Relaxed structures from a DFT study of interstitial Ni at the perfect screw dislocation in GaP (F-43m)

They can include metastable forms and reference structures, such as a clean host or a free molecule. Learned potentials proposed many of the starting structures, and made any amorphous part.

The defect in the dipole's cell (Ga288NiP288, charge -1, net moment 1 μB), relaxed in r2SCAN:
577
Lattice="20.4179 -18.8984 1.9269 19.8643 18.8984 -1.9277 0 0 15.4207" pbc="T T T"
Ga 28.945 9.843 -0.948
P 13.31 8.987 -0.708
P 26.699 9.122 -0.743
P 24.477 5.953 -0.557
Ga 13.307 6.629 -0.643
Ga 15.535 9.791 -0.566
Ga 22.238 9.861 -0.556
Ga 24.453 13.031 -0.585
P 17.799 5.887 -0.482
Ga 20.022 6.694 -0.473
P 20.012 9.055 -0.51
P 15.531 12.151 -0.525
P 22.227 12.224 -0.491
Ga 17.751 12.959 -0.448
Ga 17.827 3.529 -0.343
P 17.727 15.317 -0.299
Ga 19.937 16.137 -0.279
Ga 39.156 0.385 0.032
P 19.864 18.492 -0.016
Ga 5.565 0.461 0.1
Ga 28.786 0.569 0.083
P 24.686 -3.514 0.369
Ga 13.573 -2.84 0.366
P 5.476 2.808 0.371
Ga 34.579 3.467 0.408
Ga 26.909 -2.698 0.456
P 32.355 2.634 0.558
Ga 7.7 3.559 0.608
Ga 11.348 -6.05 0.738
P 11.392 -3.732 0.659
P 7.702 5.93 0.711
P 29.222 -6.675 0.814
Ga 30.079 6.689 0.851
P 30.083 9.054 0.931
Ga 9.934 6.677 1.028
P 9.94 9.042 0.951
P 9.088 -6.695 1.065
P 27.819 6.026 1.126
Ga 31.439 -5.891 1.16
Ga 27.83 3.698 1.178
Ga 12.178 9.796 1.171
Ga 25.586 9.896 1.227
P 31.408 -3.507 1.25
P 12.237 2.681 1.294
P 14.44 5.858 1.326
P 25.589 12.26 1.302
Ga 6.767 -2.663 1.448
Ga 16.666 6.658 1.422
Ga 23.365 6.73 1.383
P 16.659 9.019 1.376
P 23.36 9.092 1.359
Ga 18.883 9.825 1.419
Ga 14.399 12.948 1.387
P 4.556 -3.502 1.515
Ga 33.655 -2.8 1.536
P 10.3 -0.551 1.5
P 25.63 2.804 1.491
Ga 14.454 3.496 1.469
P 21.141 5.92 1.464
P 18.871 12.185 1.472
Ga 21.092 12.993 1.461
P 18.948 2.742 1.621
Ga 21.164 3.559 1.602
P 21.059 15.352 1.618
Ga 12.438 0.356 1.844
Ga 25.582 0.43 1.816
P 33.523 -0.459 1.867
P 23.397 -0.375 1.905
Ga 2.192 0.421 1.931
Ga 19.024 0.389 1.906
Ga 35.758 0.352 1.941
P 16.818 -0.433 1.952
P 6.687 -0.324 2.005
P 19.229 -16.156 2.203
Ga 21.441 -15.336 2.217
P 21.333 -3.545 2.201
Ga 16.884 -2.79 2.189
Ga 23.549 -2.72 2.241
P 21.417 -12.976 2.35
P 19.145 -6.715 2.348
P 14.67 -3.603 2.313
P 35.73 2.704 2.286
Ga 4.36 3.588 2.31
Ga 16.934 -12.252 2.392
Ga 23.638 -12.17 2.423
P 16.93 -9.886 2.442
Ga 19.155 -9.077 2.395
Ga 14.681 -5.962 2.441
Ga 21.367 -5.903 2.353
P 14.707 -13.058 2.483
P 23.635 -9.807 2.451
P 25.862 -6.637 2.508
P 28.11 -3.48 2.501
Ga 10.195 -2.799 2.497
Ga 12.458 -9.107 2.647
Ga 25.861 -8.997 2.581
Ga 28.916 0.6 2.58
P 8.825 2.887 2.621
Ga 31.216 3.5 2.611
P 12.46 -6.75 2.663
Ga 28.1 -5.848 2.681
P 31.224 5.873 2.708
Ga 8.743 0.566 2.895
Ga 28.953 9.852 2.911
P 28.961 2.903 3.034
P 11.079 5.874 3.022
P 32.597 -6.746 3.086
Ga 7.964 -5.86 3.055
Ga 11.077 3.502 3.119
Ga 26.71 6.75 3.111
P 13.301 9.018 3.144
P 26.71 9.109 3.121
P 7.987 -3.483 3.217
Ga 30.297 -2.69 3.204
Ga 13.308 6.653 3.211
P 24.488 5.949 3.3
P 20.006 9.051 3.345
Ga 15.53 9.804 3.285
Ga 22.231 9.858 3.303
P 15.521 12.165 3.324
Ga 24.448 13.027 3.272
Ga 24.514 3.585 3.417
P 17.789 5.878 3.372
Ga 20.013 6.69 3.383
P 22.223 12.22 3.364
Ga 17.743 12.969 3.406
P 34.797 -3.592 3.455
Ga 3.406 -2.726 3.503
P 15.588 2.703 3.454
P 22.294 2.778 3.544
Ga 17.811 3.517 3.513
Ga 37.01 -2.788 3.566
P 17.713 15.328 3.553
Ga 19.926 16.143 3.577
P 26.87 -0.293 3.695
P 3.266 -0.379 3.836
P 36.939 -0.433 3.821
Ga 15.625 0.357 3.818
Ga 22.355 0.422 3.826
P 19.845 18.498 3.842
P 13.378 -0.457 3.917
P 20.156 -0.403 3.85
Ga 32.469 0.326 3.93
Ga 5.445 0.428 3.917
Ga 39.147 0.385 3.859
P 30.299 -0.468 4.046
P 22.564 -16.122 4.123
P 18.008 -3.579 4.128
Ga 20.221 -2.758 4.102
Ga 18.084 -15.382 4.157
P 24.706 -3.487 4.225
Ga 13.522 -2.808 4.22
P 5.487 2.799 4.226
P 18.065 -13.018 4.298
Ga 20.288 -12.206 4.284
P 20.283 -9.842 4.325
P 22.503 -6.668 4.304
Ga 18.03 -5.938 4.269
Ga 26.924 -2.63 4.279
Ga 34.592 3.489 4.272
P 24.76 -12.951 4.356
Ga 15.813 -9.108 4.386
Ga 22.509 -9.032 4.362
P 15.81 -6.747 4.353
Ga 24.732 -5.852 4.394
P 32.387 2.675 4.426
Ga 13.59 -12.266 4.455
Ga 26.985 -12.16 4.527
P 13.592 -9.907 4.525
P 26.987 -9.803 4.53
P 11.277 -3.508 4.495
Ga 7.689 3.676 4.503
Ga 11.299 -5.904 4.587
P 7.685 6.006 4.579
P 29.233 -6.686 4.667
Ga 30.087 6.665 4.705
Ga 29.224 -9.045 4.752
P 30.084 9.035 4.782
P 9.942 9.055 4.808
P 9.081 -6.675 4.928
Ga 9.937 6.692 4.882
Ga 31.488 -5.995 4.999
P 27.846 5.943 4.989
Ga 12.179 9.802 5.048
P 31.506 -3.671 5.056
Ga 27.864 3.576 5.062
Ga 25.582 9.882 5.082
P 12.223 2.632 5.178
P 14.432 5.841 5.176
Ga 23.364 6.718 5.237
P 16.655 9.016 5.224
P 23.356 9.082 5.214
P 25.575 12.243 5.162
Ga 6.784 -2.698 5.278
Ga 14.444 3.472 5.331
P 21.139 5.919 5.316
Ga 16.658 6.652 5.275
Ga 18.88 9.825 5.271
P 18.873 12.188 5.321
Ga 14.4 12.94 5.252
Ga 21.095 12.999 5.314
P 4.561 -3.513 5.367
Ga 33.686 -2.806 5.404
P 25.636 2.815 5.354
Ga 21.166 3.559 5.448
Ga 8.714 0.524 5.512
P 18.948 2.742 5.469
P 21.068 15.36 5.465
Ga 25.77 0.465 5.624
P 16.816 -0.44 5.742
Ga 19.014 0.386 5.72
P 33.686 -0.459 5.769
P 6.577 -0.372 5.792
P 23.526 -0.355 5.766
Ga 2.187 0.422 5.812
Ga 35.86 0.353 5.804
Ga 12.347 0.319 5.912
Ni 29.511 0.584 5.874
Ga 16.875 -2.794 6.027
P 19.219 -16.158 6.053
Ga 21.433 -15.344 6.067
P 14.664 -3.612 6.136
P 21.351 -3.534 6.062
Ga 23.57 -2.708 6.1
P 35.744 2.705 6.144
Ga 4.356 3.587 6.148
P 21.416 -12.982 6.202
Ga 16.938 -12.241 6.25
P 19.152 -6.708 6.207
Ga 21.376 -5.896 6.21
P 14.718 -13.043 6.348
Ga 23.638 -12.173 6.277
P 16.935 -9.877 6.302
P 23.633 -9.813 6.304
Ga 19.159 -9.071 6.253
Ga 14.679 -5.971 6.281
P 28.107 -3.503 6.349
Ga 25.863 -9.018 6.429
P 25.86 -6.657 6.359
P 8.819 2.763 6.411
Ga 12.454 -9.115 6.469
P 12.452 -6.753 6.458
Ga 28.094 -5.861 6.526
Ga 31.201 3.441 6.455
Ga 10.193 -2.895 6.564
P 31.215 5.835 6.567
P 29.018 2.586 6.839
Ga 28.946 9.829 6.762
Ga 7.943 -5.878 6.922
Ga 30.368 -2.925 6.94
P 10.285 -0.57 6.907
Ga 11.037 3.502 6.948
P 11.065 5.868 6.871
Ga 26.715 6.724 6.943
P 32.593 -6.742 6.987
P 13.309 8.987 6.995
P 26.708 9.084 6.968
P 7.945 -3.514 7.103
Ga 13.306 6.629 7.063
Ga 15.533 9.789 7.14
Ga 24.449 13.034 7.129
P 17.795 5.889 7.225
P 24.488 5.935 7.153
Ga 20.018 6.696 7.236
P 20.007 9.057 7.198
Ga 22.233 9.863 7.156
P 15.532 12.148 7.177
P 22.223 12.226 7.219
P 34.803 -3.602 7.329
P 30.557 -0.679 7.293
P 15.612 2.709 7.313
Ga 24.508 3.57 7.286
Ga 17.75 12.96 7.26
Ga 37.012 -2.788 7.435
Ga 3.418 -2.714 7.352
P 22.283 2.774 7.394
Ga 17.823 3.531 7.364
P 17.731 15.319 7.405
Ga 19.941 16.139 7.429
Ga 22.337 0.416 7.635
P 3.346 -0.365 7.694
P 20.123 -0.402 7.684
P 26.699 -0.43 7.69
P 36.953 -0.434 7.715
Ga 15.784 0.366 7.664
Ga 39.148 0.386 7.732
P 19.87 18.494 7.683
P 13.634 -0.486 7.752
Ga 32.567 0.313 7.776
Ga 5.562 0.46 7.807
Ga 20.206 -2.757 7.949
P 22.557 -16.12 7.979
Ga 18.089 -15.376 8.016
P 17.99 -3.575 7.979
Ga 20.29 -12.209 8.138
Ga 18.019 -5.936 8.123
P 24.688 -3.536 8.086
Ga 13.572 -2.843 8.075
P 5.474 2.807 8.079
Ga 34.588 3.478 8.13
P 18.071 -13.016 8.153
P 24.761 -12.951 8.213
P 20.282 -9.849 8.179
Ga 15.802 -9.106 8.242
Ga 22.506 -9.044 8.217
P 15.795 -6.741 8.209
P 22.494 -6.686 8.161
Ga 24.719 -5.887 8.248
Ga 26.915 -2.741 8.173
Ga 13.574 -12.263 8.312
P 32.373 2.656 8.294
Ga 7.698 3.557 8.318
Ga 26.98 -12.145 8.411
P 13.571 -9.891 8.38
P 26.986 -9.79 8.4
Ga 11.346 -6.056 8.448
P 11.39 -3.736 8.369
Ga 28.817 0.25 8.38
P 7.7 5.927 8.421
P 29.231 -6.677 8.528
Ga 30.082 6.651 8.546
Ga 29.227 -9.041 8.613
P 30.079 9.025 8.638
Ga 9.932 6.671 8.739
P 9.941 9.034 8.663
P 9.087 -6.706 8.776
Ga 27.877 3.522 8.838
P 27.846 5.899 8.81
Ga 31.47 -5.953 8.901
Ga 12.187 9.761 8.894
Ga 25.591 9.88 8.929
P 31.456 -3.597 8.998
P 12.236 2.68 9.003
P 14.437 5.857 9.035
P 25.589 12.248 9.009
Ga 16.664 6.657 9.131
Ga 23.366 6.721 9.085
P 16.657 9.017 9.084
P 23.36 9.085 9.065
Ga 18.88 9.825 9.128
Ga 14.415 12.919 9.104
P 4.553 -3.499 9.227
Ga 6.764 -2.663 9.159
P 10.299 -0.553 9.21
P 25.635 2.756 9.201
Ga 14.452 3.495 9.177
P 21.14 5.918 9.169
P 18.87 12.185 9.181
Ga 21.09 12.995 9.172
Ga 33.677 -2.828 9.27
P 18.944 2.741 9.325
Ga 21.161 3.556 9.304
P 21.059 15.353 9.328
Ga 25.557 0.388 9.54
P 23.374 -0.395 9.627
Ga 2.196 0.423 9.636
Ga 12.437 0.355 9.553
Ga 19.018 0.387 9.598
P 33.652 -0.478 9.67
P 16.813 -0.436 9.653
P 6.685 -0.324 9.714
Ga 35.845 0.356 9.692
P 19.225 -16.155 9.911
Ga 21.437 -15.337 9.926
P 21.326 -3.554 9.911
Ga 16.88 -2.793 9.896
Ga 23.541 -2.739 9.95
P 14.667 -3.607 10.021
P 35.745 2.709 10.006
Ga 4.36 3.588 10.019
P 21.416 -12.977 10.059
Ga 16.937 -12.248 10.103
Ga 23.638 -12.171 10.132
Ga 19.154 -9.079 10.105
P 19.142 -6.718 10.058
Ga 14.677 -5.968 10.15
Ga 21.363 -5.91 10.063
P 14.714 -13.051 10.198
P 16.931 -9.884 10.153
P 23.636 -9.808 10.161
P 25.866 -6.639 10.221
P 28.125 -3.478 10.24
Ga 10.193 -2.802 10.206
Ga 25.863 -8.999 10.292
P 8.824 2.885 10.331
Ga 31.237 3.508 10.334
Ga 12.452 -9.12 10.355
P 12.455 -6.76 10.372
Ga 28.111 -5.854 10.397
P 31.222 5.876 10.427
Ga 8.742 0.565 10.605
Ga 28.95 9.842 10.611
P 11.079 5.869 10.734
P 32.618 -6.792 10.821
Ga 7.962 -5.865 10.762
Ga 28.791 0.64 10.799
P 28.969 2.947 10.834
Ga 11.077 3.498 10.83
Ga 26.722 6.703 10.785
P 26.715 9.075 10.813
P 7.985 -3.487 10.926
Ga 30.35 -2.8 10.94
Ga 13.311 6.641 10.929
P 13.306 9.002 10.868
P 24.488 5.936 10.999
Ga 15.535 9.791 11.001
Ga 22.231 9.856 11.008
P 15.531 12.15 11.044
Ga 24.448 13.026 10.976
Ga 24.509 3.574 11.117
P 17.788 5.877 11.081
Ga 20.013 6.688 11.089
P 20.006 9.05 11.053
P 22.223 12.218 11.071
Ga 17.75 12.96 11.122
P 34.829 -3.624 11.171
Ga 3.406 -2.723 11.213
P 15.586 2.702 11.163
P 22.284 2.774 11.245
Ga 17.81 3.515 11.221
Ga 37.035 -2.798 11.283
P 17.724 15.319 11.272
Ga 19.935 16.141 11.292
P 3.265 -0.376 11.545
P 26.75 -0.328 11.506
Ga 15.624 0.356 11.524
Ga 22.304 0.42 11.521
P 13.377 -0.459 11.626
P 20.12 -0.41 11.551
P 37.009 -0.441 11.553
Ga 5.445 0.429 11.627
Ga 39.196 0.387 11.579
P 19.866 18.496 11.567
Ga 32.596 0.355 11.654
P 22.565 -16.121 11.831
P 17.999 -3.583 11.837
Ga 20.209 -2.764 11.809
Ga 18.095 -15.376 11.872
P 24.69 -3.5 11.939
Ga 13.52 -2.81 11.929
P 5.487 2.8 11.936
P 18.07 -13.014 12.01
Ga 20.291 -12.205 11.995
P 20.282 -9.843 12.035
P 22.497 -6.674 12.015
Ga 18.025 -5.942 11.979
Ga 26.909 -2.668 12.02
P 30.445 -0.551 11.969
Ga 34.606 3.494 11.991
P 24.76 -12.952 12.066
Ga 15.812 -9.109 12.097
Ga 22.508 -9.035 12.072
P 15.806 -6.749 12.063
Ga 24.724 -5.863 12.104
Ga 13.591 -12.265 12.167
Ga 26.984 -12.164 12.238
P 13.59 -9.907 12.237
P 26.986 -9.807 12.243
P 11.275 -3.511 12.204
P 32.389 2.685 12.163
Ga 7.69 3.675 12.214
Ga 11.296 -5.908 12.295
P 7.685 6.005 12.29
P 29.232 -6.699 12.384
Ga 30.074 6.678 12.413
Ga 29.224 -9.058 12.464
P 9.943 9.049 12.52
P 30.079 9.045 12.492
P 9.079 -6.683 12.633
Ga 9.938 6.687 12.593
Ga 31.493 -6.047 12.721
P 27.824 5.978 12.717
P 31.531 -3.727 12.798
Ga 27.813 3.627 12.805
Ga 12.18 9.793 12.769
Ga 25.583 9.878 12.772
P 12.224 2.631 12.89
P 14.435 5.835 12.893
Ga 23.364 6.717 12.938
P 16.659 9.011 12.941
P 23.357 9.08 12.917
P 25.576 12.24 12.861
Ga 6.784 -2.698 12.987
Ga 14.447 3.467 13.045
P 21.138 5.918 13.023
Ga 16.662 6.647 12.989
Ga 18.884 9.821 12.984
P 18.877 12.183 13.036
Ga 14.405 12.929 12.966
Ga 21.099 12.996 13.025
P 4.56 -3.513 13.075
Ga 33.717 -2.847 13.107
P 25.602 2.814 13.068
Ga 8.714 0.524 13.223
P 18.945 2.741 13.178
Ga 21.162 3.558 13.155
P 21.071 15.357 13.18
Ga 19 0.386 13.431
Ga 25.617 0.461 13.371
P 33.776 -0.493 13.458
P 6.576 -0.372 13.502
P 16.807 -0.442 13.454
P 23.421 -0.366 13.472
Ga 2.201 0.423 13.53
Ga 35.929 0.359 13.519
Ga 12.35 0.319 13.623
Ga 16.872 -2.796 13.738
P 19.233 -16.156 13.765
Ga 21.443 -15.34 13.779
P 14.661 -3.612 13.846
P 21.333 -3.542 13.772
Ga 23.547 -2.715 13.809
P 21.42 -12.979 13.914
P 19.146 -6.711 13.918
Ga 21.369 -5.901 13.921
P 35.76 2.704 13.855
Ga 4.36 3.589 13.86
Ga 16.942 -12.24 13.961
Ga 23.641 -12.172 13.988
P 16.934 -9.877 14.013
P 23.632 -9.813 14.015
Ga 19.158 -9.072 13.964
Ga 14.677 -5.971 13.991
P 14.718 -13.04 14.062
Ga 25.861 -9.02 14.141
P 25.852 -6.659 14.069
P 28.086 -3.516 14.063
P 8.82 2.763 14.122
Ga 12.452 -9.112 14.179
P 12.45 -6.751 14.169
Ga 28.086 -5.877 14.24
Ga 31.18 3.5 14.197
Ga 10.194 -2.895 14.274
P 30.424 -0.567 14.258
P 31.204 5.873 14.281
Ga 7.944 -5.878 14.627
Ga 30.336 -2.893 14.608
P 10.287 -0.57 14.617
P 11.066 5.867 14.584
P 32.595 -6.749 14.712
P 28.94 2.804 14.668
Ga 11.039 3.501 14.659
Ga 26.689 6.776 14.657
P 7.946 -3.514 14.811
P 34.808 -3.615 15.047
P 15.615 2.708 15.027
Ga 24.491 3.591 15.001
Ga 37.016 -2.795 15.148
Ga 3.42 -2.715 15.063
P 22.273 2.78 15.106
P 26.662 -0.38 15.333
Ga 32.483 0.307 15.296
P 3.351 -0.366 15.412
P 20.099 -0.402 15.402
P 36.964 -0.442 15.439
Ga 15.788 0.366 15.381
Ga 22.301 0.423 15.363
P 13.637 -0.484 15.466
P 22.563 -16.119 15.692
Ga 18.104 -15.372 15.727
P 17.987 -3.575 15.691
Ga 20.201 -2.757 15.663
Ga 20.294 -12.205 15.849
Ga 18.018 -5.936 15.835
P 18.075 -13.013 15.864
P 24.763 -12.949 15.925
P 20.284 -9.845 15.89
Ga 22.508 -9.038 15.928
P 15.795 -6.74 15.92
P 22.496 -6.678 15.871
Ga 13.575 -12.253 16.024
Ga 15.802 -9.103 15.953
Ga 24.722 -5.872 15.958
Ga 26.982 -12.143 16.122
P 13.571 -9.883 16.091
P 26.986 -9.788 16.111
Ga 29.228 -9.041 16.323
